DFT results

Ir on Al's site in wurtzite AlN (space group P63mc) (charge -1, spin 3/2, about C3v symmetry, nucleus: Al with 4 N at 1.89 Å, 5.12 Å from the atom with the most spin) was studied in DFT-HSE06, where its ²⁷Al quadrupolar coupling constant equals 0.81 MHz, its asymmetry parameter η equals 0.00, its spin-up minus spin-down electron count in the atom's Voronoi cell equals 0.004 electrons, its s-projected spin magnetization within the atom's PAW sphere equals 0.001 electrons and its net p-electron spin within the atom's projector augmented-wave sphere equals 0.002 electrons.
Within HSE06 on r2SCAN geometries, an O atom (bonded to 3 Ga; 3.43 Å from the defect) at an O vacancy holding one H (charge +1; as H on metal; the missing O was bonded to 2 Ga and 1 Zn; nearest metals Ga at 1.7 Å, Ga at 2.2 Å, Zn at 2.7 Å, Ga at 2.9 Å and Ga at 3.5 Å) in amorphous 1:4:1 indium-gallium-zinc oxide (remark: such values missed their lab check; a learned potential made the glass) is found to have a ¹⁷O C_Q of 5.22 MHz.
Within HSE06 ΔSCF, an O atom (bonded to 1 O at 1.44 Å, 1 Hf at 2.06 Å and 1 Y at 2.44 Å; bonded to the added Y; 0.6 Å into the monoclinic HfO2 from the interface) at Y on Hf's site (charge +1; 1.0 Å into the monoclinic HfO2 from the interface) in a stack of monoclinic HfO2(001) film on an amorphous SiO2 substrate (remark: atoms' shifts narrowly missed their lab check; one small model of the interface) is found to have an O 1s binding energy shift with respect to the same atom without the defect of 3.12 eV.
Within optB88-vdW//rev-vdW-DF2, SiHCl2 adsorbed on the Cl-precovered (8.1 nm⁻²), Si-terminated (112) surface of tetragonal MoSi2 (1.24 nm² surface supercell) (remark: the same calculation in rev-vdW-DF2 missed its lab check on clean surfaces; the surface itself rearranges; the layer rearranges into a lower form than its reference; the layer has a lower arrangement that the search missed; may include a further rebuilding of the surface) is found to have a ΔE_f (vs. HCl(g), SiH4(g), H2(g)) of -1.07 eV.
Within PBEsol on r2SCAN+rVV10 geometries, a freestanding (100)-oriented ZrO2 thin film 6 cation layers thick, cut from the ferroelectric orthorhombic Pca2_1 phase (polar axis c, 1×2 cell, bare, doped with 1 N for O and 1 F for O per 51 Å² cell, dopants in the second cation layer) (remark: the same calculation in r2SCAN+rVV10 missed its lab check; the doped film is only metastable; the doped film is only metastable with the dopants in the middle) is found to have a segregation energy E_seg relative to the slab center (negative = favorable) of -0.119 eV per N.
An In atom (bonded to 4 O and 1 H; to 5 O without the defect; 2.18 Å from the defect) at an O vacancy holding two H (charge +2; as one H on metal and a hydroxyl; the missing O was bonded to 2 In and 1 Zn; nearest metals Zn at 1.8 Å, In at 2.2 Å, In at 2.5 Å, In at 3.4 Å and In at 3.4 Å) in a-InZnO (In:Zn = 5:1) was studied in DFT-r2SCAN (remark: not checked against measurements; a learned potential made the glass; without the cell's charged background, about 0.2 eV higher per unit of positive charge; with the core hole its sign may differ), where its In 1s binding energy shift in the initial-state approximation, relative to the In mean in the pristine film equals 0.62 eV and its In 1s BE shift (initial state only, same atom, defective minus pristine) equals 0.74 eV.
Within r2SCAN-D4//ωB97X-D3(BJ), the gas-phase dissociative electron attachment e⁻ + ScPhCl2 → ScPhCl⁻ (rearranged) + Cl (remark: not checked against measurements) is found to have a thermochemical reaction threshold ΔE(0 K) of 4.30 eV.
Within DFT-PBEsol, the band of the In-O stretch of O bonded to Ga, In and Sn (mixed with the Sn-O stretch of O bonded to Ga, In and Sn; one mode per cell) at the reacting site before the step O-SnMe3* + H2O → O-SnMe2(OH)* + CH4 (earlier: SnMe4 binds at O-H and loses Me as CH4) on amorphous InGaZnO4 with 6.9 OH per nm² (1.2 nm² cell) (remark: not checked against measurements; one small patch, and a learned potential made the glass; rough, from few k-points) is found to have an in-plane infrared intensity I_x + I_y per cell of 300 km/mol.